NpBaKO4 (I4mm, no. 107)
functional: r²SCAN
electron DOS effective mass: 3.7 m_0
effective conduction band density of states (300 K): 1.8e+20 cm^-3
energy separation to the next conduction band of the same spin: 0.06 eV
spin splitting between the conduction band edges: 0.41 eV
hole mass: 2.6 m_0
hole density-of-states effective mass: 2.6 m_0

ZrLiNaSe3 (P2_1/m, no. 11)
functional: r²SCAN
electron DOS effective mass: 2.5 m_0
effective conduction band density of states (300 K): 9.7e+19 cm^-3
gap to the next-higher conduction band: 0.14 eV
hole mass: 0.55 m_0
hole density-of-states effective mass: 1.1 m_0
valence band effective density of states Nv at 300 K: 2.8e+19 cm^-3